Calculations on thermal ALD of Ir on Ir(111) from IrH(PF3)4, then NH3, then H2 (doses: 10 Pa for 2 s then 100 Pa for 10 s then 100 Pa for 10 s, with 5 s purges) with a mean-field microkinetic model on optB88-vdW//rev-vdW-DF2 (worse than guessing on published processes) (remark: this model missed its lab check; no growth of Ir; that may be false, as this functional puts deposition too far uphill) yield a net Ir growth per cycle (200 °C) of 0.12 atoms/nm², a net Ir growth per cycle (300 °C) of 0.064 atoms/nm² and a net Ir growth per cycle (400 °C) of 0.059 atoms/nm².